DFT results

[r2SCAN+rVV10] Mn5Ge3(0001) (P63/mcm)/RbErO2(0001) (R-3m) (remark: this method failed a lab check: work of separation): ideal work of separation = 1.09 J m-2
[r2SCAN+rVV10] InGaSb2(100) (P-4m2) [zincblende (110)]/Ga2AsP(112) (P-4m2) [zincblende (110)]: ideal work of separation = 0.737 J m-2, minimum distance across the interface d_min = 2.41 angstrom, interfacial dipole shift = -0.365 eV